Calculated properties

Calculations on tetragonal Cu2 N1 P1 Pb1 (P4/mmm) with WC yield a computed E<sub>gap</sub> of 0.00 eV.
Calculations on orthorhombic ordered In<sub>0.25</sub>Al<sub>0.75</sub>As (Amm2) (biaxial ε<sub>∥</sub> = -0.5%, (010) plane) with PBE0@PBE yield a computed minimum direct band gap of 2.625 eV.
Calculations on tetragonal Au5 Cl4 H1 (I4/mmm) (using the Au<sub>5</sub>HBr<sub>4</sub> cell parameters) with r2SCAN+D3(BJ) (remark: without LO-TO splitting) yield a top zone-centre optical mode of 198 cm-1.
Calculations on cubic Au7 Mo1 (Fm-3m) with PBEsol yield a magnetic moment of 0.42 Bohr magnetons per atom.